Computed values

1. hexagonal TiReSi (P6̄2m): TPSS DOS near EF (about ±0.2 eV) 0.261 states/eV per atom
2. cubic Zr₂MoPd (Fm3̄m): OFR2 DOS near EF (about ±0.2 eV) 0.460 states/eV per atom
3. hexagonal NaAlSi (P6̄m2): GAM DOS near EF (about ±0.2 eV) 0.174 states/eV per atom, ⟨vF⟩ 3.876 10⁵ m/s
4. cubic ZrTaMo₂ (Fm3̄m), same cell size and shape as ZrTaNb₂: SCAN DOS near EF (about ±0.2 eV) 1.296 states/eV per atom, ⟨vF⟩ 4.719 10⁵ m/s